Computed values

crystal  space group  case  theory  remark  result
(0001) LaF3  -  ligand transfer F* + Sn(acac)2 → acac* + SnF(acac), which hands acac to a top La atom (originally bonded to 9 F), 1.33 nm² surface cell  r2SCAN+rVV10  not checked against measurements  adsorption energy before reaction (negative if bound) -1.53 eV; reaction energy (from the separated reactants to the adsorbed products, before desorption) -1.17 eV
Ru(CH2C(CH)CH2)(C6H6) adsorbed on Ru(0001)  -  -  rev-vdW-DF2  -  net Bader charge on the adsorbate -0.29 e; work function change on adsorption (one adsorbate per 1.59 nm²) -1.11 eV; highest harmonic wavenumber of the adsorbate 3113 cm-1
aqueous cleavage of the Si-O bond of Si(OH)-O at a corner of the prism Si6O9, on the edge between its two triangles, whose other corners bear H (a cluster model of SiO2) by water  -  3 additional explicit water molecules, pure water, associative mechanism  ωB97M-V/C-PCM//B3LYP-D4  this method missed its lab check  Gibbs energy of the reactant complex relative to the separated reactants (25 °C) 18.4 kJ/mol; Gibbs energy of the first transition state relative to the separated reactants (Si-O forms, 25 °C) 49.1 kJ/mol; Gibbs energy of the first intermediate relative to the separated reactants (adduct, 25 °C) 45.7 kJ/mol; Gibbs energy of the second intermediate relative to the separated reactants (adduct, 25 °C) 90.8 kJ/mol; Gibbs energy of the third transition state relative to the separated reactants (Si-O breaks and 2 H transfers, 25 °C) 104.3 kJ/mol; Gibbs energy of the product complex relative to the separated reactants (25 °C) 15.4 kJ/mol
Cl atom loss from gaseous MoCl(CO)3 to form Mo(CO)3  -  -  B2GP-PLYP-D3(BJ)//ωB97X-D3(BJ)  not checked against measurements  bond dissociation energy at 0 K 3.52 eV
Wulff shape of antipolar orthorhombic (Pbca) HfO2  -  long axis a, bare, built from the faces (001), (010), (011), (100), (201), (210), (211)  r2SCAN+rVV10  not checked against measurements  area share of the (210) faces 0.0 %
Ta((CH3)3CN)(N(CH3)2)2(NH3) adsorbed on N-terminated ε-TaN(10-11)  -  -  rev-vdW-DF2  this method missed its lab check  formation energy (against Ta(s), CH4(g), NH3(g) and H2(g)) 1.37 eV
CH3C(CH3)O adsorbed on Co(0001)  -  -  rev-vdW-DF2  this method missed its lab check on binding energies  harmonic free energy of adsorption at 10 Pa (200 °C) 0.47 eV; harmonic free energy of adsorption at 10 Pa (300 °C) 0.75 eV; harmonic free energy of adsorption at 10 Pa (400 °C) 1.03 eV
bare m-WO3(001) surface  -  ordered monolayer of the thiol C2H6S (R-SH → RS* + H*, R = ethyl, H* on a surface anion), 3.69 molecules/nm², 2 per cell  BEEF-vdW on rev-vdW-DF2 geometries  this kind of calculation missed its lab check; such changes were mostly too negative; protons moved, so the layer isn't quite the equation's product  change in work function on coating (the step in the vacuum level, with no band bending) -1.93 eV
otherwise H-covered Si(110)  -  reaction Si2H6(g) → SiH3* + SiH3* (dissociative adsorption; SiH3 goes to the Ge atom and SiH3 to the Si atom) at two bonded surface atoms (bare Si and bare Ge), 1.25 nm² cell  RPBE//r2SCAN+rVV10  not checked against measurements  adsorption energy before reaction (negative if bound) 0.23 eV; reaction energy (from the separated reactants to the product) -1.13 eV
Ni3Sb  Pmmn  r2SCAN structure, axes a < c < b  r2SCAN meta-GGA  -  ballistic conductance per area (across the (111) plane) 0.896 ×10¹⁵ S/m²
rock-salt-structured MgO with Mg-site Be substitution (1 in 16 f.u.)  -  Cm-symmetry film with -1% equibiaxial strain in the (111) plane  r2SCAN+rVV10  not checked against measurements  effective coordination number of Be 3; largest displacement of Be from its ideal site 0.56 Å; largest displacement of O from its ideal site 0.14 Å
single In atom on freestanding pristine hexagonal bilayer SiO2  -  -  RPBE on r2SCAN+rVV10 geometries  not checked against measurements  barrier to pass through the sheet from where it lands 2.26 eV
P4mm BaTiO3(001) slab between two VO2-terminated SrVO3(001) electrodes held at the same potential  -  17 cation-containing layers, BaO facing the electrodes, cubic SrVO3 perovskite strained into registry with the film, atomically abrupt, monodomain  PBEsol on r2SCAN+rVV10 geometries  the same calculation in HSE06 missed its lab check; carriers spilled into the film in r2SCAN+rVV10, so barriers and fields reflect a pinned band edge, not the interface  electron barrier (interface that the polarization points away from) 0.37 eV; electron barrier (interface that the polarization points toward) -0.17 eV; hole barrier (interface that the polarization points away from) 1.44 eV; hole barrier (interface that the polarization points toward) 1.98 eV
Ti(NH3)F3* dissociation to Ti(NH2)F3* + H* on the TiN(100) surface exposing both N and Ti  -  -  optB88-vdW//rev-vdW-DF2  this method puts whole depositions too far uphill  reaction energy (each species adsorbed separately) -0.78 eV
ZnPd5P  P4/mmm, No. 123  -  HSE06 hybrid DFT  not checked against measurements  ballistic conductance per area (across the (001) plane) 0.512 ×10¹⁵ S/m²; ballistic conductance per area (across the (100) plane) 0.402 ×10¹⁵ S/m²; ballistic conductance per area (across the (110) plane) 0.442 ×10¹⁵ S/m²; ballistic conductance per area (across the (101) plane) 0.465 ×10¹⁵ S/m²; ballistic conductance per area (across the (111) plane) 0.470 ×10¹⁵ S/m²; ballistic conductance per area (mean over all planes) 0.471 ×10¹⁵ S/m²
anatase TiO2  I41/amd  interstitial Ar  DD-RSH-CAM  the guest may have taken a host atom's site  distance from the Ar atom to its nearest neighbour, Ti (charge +2) 2.41 Å
gas-phase reaction ScCp2(OSiMe3) → ScCp2 + OSiMe3  -  -  a collision-limit estimate on PBE0-D3(BJ)  not checked against measurements  log10 of an upper bound on the high-pressure rate constant in s⁻¹ (200 °C) -34.9; log10 of an upper bound on the high-pressure rate constant in s⁻¹ (300 °C) -25.3; log10 of an upper bound on the high-pressure rate constant in s⁻¹ (400 °C) -18.6
V_O–F complex near the a-Al2O3/a-InGaZn4O7 interface  -  depth in a-InGaZn4O7 = 2.2 Å, relative to interface 1  HSE06 hybrid DFT  one site in one model; a lower structure may be missing; not checked against measurements  binding energy (positive if bound) relative to interstitial F 7.0 Å into the amorphous InGaZn4O7 (Fermi level at the VBM of amorphous InGaZn4O7) -0.43 eV; binding energy (positive if bound) relative to interstitial F 7.0 Å into the amorphous InGaZn4O7 (Fermi level at mid-gap of amorphous InGaZn4O7) 2.05 eV
gaseous NiCl(OH)⁻  -  doublet, anion of: chloro(hydroxo)nickel  ωB97X-D3(BJ)  -  harmonic wavenumber (mode 1 of 6 in ascending order) 109 cm-1; harmonic wavenumber (mode 2 of 6 in ascending order) 150 cm-1; harmonic wavenumber (mode 3 of 6 in ascending order) 324 cm-1; harmonic wavenumber (mode 4 of 6 in ascending order) 575 cm-1; harmonic wavenumber (mode 5 of 6 in ascending order) 679 cm-1; harmonic wavenumber (mode 6 of 6 in ascending order) 3860 cm-1
interstitial H near the interface of amorphous HfO2 on amorphous InGa3Zn2O8  -  0.2 Å into the amorphous InGa3Zn2O8 from interface 1, bonded to 1 O at charge +1, bonded to 1 Hf + 1 Zn at charge -1  HSE06 hybrid DFT  one site in one model  net spin moment (charge state +1) 0.00 μB; length of the H atom's shortest bond, to O (charge state +1) 0.977 Å; intrinsic atomic orbital (IAO) charge of the H atom (charge state +1) 0.39 e
In5CoY  P4/mmm, No. 123  r2SCAN lattice parameters and atomic positions  r2SCAN + Boltzmann transport with a constant mean free path  not checked against measurements  transverse orbital magnetoresistance Δρ/ρ (averaged over three axes, with field times mean free path at 100 T nm) 1.8 %; transverse orbital magnetoresistance Δρ/ρ (averaged over three axes, with field times mean free path at 1000 T nm) 43 %; longitudinal orbital magnetoresistance Δρ/ρ (averaged over three axes, with field times mean free path at 100 T nm) 0.48 %; longitudinal orbital magnetoresistance Δρ/ρ (averaged over three axes, with field times mean free path at 1000 T nm) 9.6 %
gas-phase ion-pair formation e⁻ + InH(NMe2) → In(NMe2)⁺ + H⁻ + e⁻  -  -  r2SCAN-D4//ωB97X-D3(BJ)  not checked against measurements  thermochemical threshold energy at 0 K 7.28 eV
InGaZnO4 in a low-density amorphous state at 5.24 g/cm³  -  In atom (neighbours O at 2.14, 2.15, 2.20, 2.20, 2.35 and 2.59 Å; nearest metal Ga at 3.00 Å; 5.25 Å from the defect) at an O vacancy (charge +1; the missing O was bonded to 2 Ga and 1 Zn; nearest metals Ga at 1.7 Å, Ga at 1.8 Å, Zn at 3.3 Å, Ga at 3.9 Å and In at 3.9 Å)  LAK on r2SCAN geometries  not checked against measurements; a learned potential made the glass; the isotropic part lacks core polarization; this form is never the stable one in HSE06  isotropic ¹¹⁵In hyperfine coupling 32.9 MHz; principal ¹¹⁵In hyperfine value (smallest in size) 31.3 MHz; principal ¹¹⁵In hyperfine value (middle in size) 31.5 MHz; principal ¹¹⁵In hyperfine value (largest in size) 36.0 MHz
a-MoO3 with 4.1 OH/nm² (Mo native oxide model)  -  tetrakis(dimethylamido)hafnium adsorbed on a full inhibitor layer of acetic acid (bound by AcOH + OH* → C2H3O2* + H2O; 4.1 per nm²), 1.46 nm² surface unit cell, gas-phase pressure of 10 Pa  transition-state theory on HSE06-D3(BJ)//r2SCAN+rVV10  not checked against measurements; a structure isn't fully relaxed; includes a rearrangement of the surface; one patch of a glass that a learned potential made; the reference layer relaxed to a lower form; with estimated vibrations  log10 of the equilibrium fractional coverage by the intact molecule, ignoring reactions (250 °C) -1.4